* Ni6InP (R-3m): r2SCAN shear modulus of elasticity 52.3 GPa, Young's modulus 143 GPa, Poisson's ratio ν 0.37, ρ 8.91 g/cm³, B 180 GPa, universal anisotropy index A^U 1.4
* CaIrO3-type Al2O3: r2SCAN mh* (∥ c) 0.48 mₑ, hole effective mass along [010] 3.6 mₑ, mh* (∥ a) 5.9 mₑ
* CsNa2TlF6 (R3): HSE06 computed minimum direct energy gap 5.38 eV, computed Eg^SOC 5.28 eV, computed smallest direct gap including spin–orbit coupling (SOC) 5.35 eV
* HPC-Bi2O3: r2SCAN conduction-band effective mass parallel to the ab plane 0.41 mₑ, electron effective mass along [001] 0.52 mₑ
* InSiAs (Imm2): r2SCAN+rVV10 conduction-band effective mass along a 0.15 mₑ, electron effective mass along [001] 0.58 mₑ, electron effective mass along the b axis 0.59 mₑ
* PbFeO3 (R-3): r2SCAN+U total magnetic moment per atom 0.8 μ_B/atom
* BaGa2H2 (P-3m1): r2SCAN real permittivity ε′ at 633 nm 7.8, imaginary part of the dielectric constant at a wavelength of 633 nm 9.9
* RbK3ZnSb2 (P63/mmc): r2SCAN+rVV10 Vzz at the Rb nucleus 0.40 ×10²¹ V/m², asymmetry parameter of the electric field gradient at Rb 0.01, size of the Rb NMR quadrupolar coupling CQ 1.29 MHz, highest ν_NQR(Rb) 0.646 MHz, Vzz at the Zn nucleus -14.7 ×10²¹ V/m², asymmetry parameter of the electric field gradient at Zn 0.00
* Nb6MoRu5 (Immm): r2SCAN orbital-resolved DOS at EF for Nb 4d (eV⁻¹ per Nb atom) 0.98, orbital-resolved DOS at EF for Mo 4d (eV⁻¹ per Mo atom) 0.24, orbital-resolved DOS at EF for Ru 4d (eV⁻¹ per Ru atom) 0.76
* YFe4Al (F-43m): r2SCAN+SOC Y orbital moment for magnetization along the a axis -0.004 μB, Fe orbital moment for magnetization along the a axis 0.040 μB
* VNiB2 (Pnma): r2SCAN volume 9 Å^3/atom
* Co2ZrGe (Fm-3m): r2SCAN dNN(Co–Ge) 2.61 Å, dNN(Co–Zr) 2.61 Å